Q: What does r²SCAN give for CsAgIrF6 (C2)?
A: The magnetic moment per atom is 0.11 Bohr magnetons per atom.

Q: What does r²SCAN give for MnGe13Si17P (Pm)?
A: The magnetic moment per atom is 0.00 Bohr magnetons per atom.

Q: What does r²SCAN give for Na3Sc2PaSe6 (C2/m)?
A: The magnetic moment per atom is 0.00 Bohr magnetons per atom.

Task: estimate the r2SCAN+U result for KBe3NiF9 (P-6c2).
Answer: magnetic moment per atom 0.00 Bohr magnetons per atom

Q: What does r2SCAN+U give for CaYMn2O6 (Pmc21)?
A: The magnetic moment per atom is 0.70 Bohr magnetons per atom.

Q: What does r2SCAN+rVV10 give for Ac2PuTe3 (Immm)?
A: The magnetic moment per atom is 0.00 Bohr magnetons per atom.

Q: What does r2SCAN+U give for KPuTiO6 (P-31c)?
A: The magnetic moment per atom is 0.11 Bohr magnetons per atom.

Task: estimate the r2SCAN+U result for NaNi2IO6 (R3).
Answer: magnetic moment per atom 0.00 Bohr magnetons per atom

Q: What does r²SCAN give for ZnCr2Se2S2 (F-43m)?
A: The magnetic moment per atom is 0.00 Bohr magnetons per atom.

Task: estimate the r²SCAN result for Fe3Ni (P4/mmm).
Answer: magnetic moment per atom 2.26 Bohr magnetons per atom

Q: What does r²SCAN give for NiPt (Cmcm)?
A: The magnetic moment per atom is 0.67 Bohr magnetons per atom.
Experimentally, NiPt (disordered, Fm-3m) has a saturation moment per atom of 0.25 μB (disordered, vibrating sample magnetometer).

Q: What does r²SCAN give for Fe3Se4 (I41)?
A: The magnetic moment per atom is 0.00 Bohr magnetons per atom.
Experimentally, Fe3Se4 (ordered NiAs type, C2/m) has a saturation moment per atom of 0.0986 μB.

Q: What does r2SCAN+U give for Sr2NiPtO6 (P21/c)?
A: The magnetic moment per atom is 0.40 Bohr magnetons per atom.

Task: estimate the r²SCAN result for NbNi6Te2 (I4mm).
Answer: magnetic moment per atom 0.00 Bohr magnetons per atom

Q: What does r2SCAN+rVV10 give for C10H6Br4Cl2CoN2 (P-4b2)?
A: The magnetic moment per atom is 0.00 Bohr magnetons per atom.

Q: What does r²SCAN give for MgAu(SeO3)2 (C2/m)?
A: The magnetic moment per atom is 0.00 Bohr magnetons per atom.